Calculated properties

At the r2SCAN-D4//PBE0-D3(BJ) level, the gas-phase reaction PbI4 → PbI3 + I shows a bond strength as the dissociation enthalpy at T = 298 K of 135.5 kJ mol⁻¹.
According to PBE0-D3(BJ), the gas-phase reaction BMe3(NMe3) → BMe3 + NMe3 (remark: this method missed its lab check) has a bond strength as the dissociation enthalpy at T = 298 K of 66.4 kJ mol⁻¹ and a reaction entropy at a temperature of 298 K and a pressure of 1 bar of 204 J/(mol K).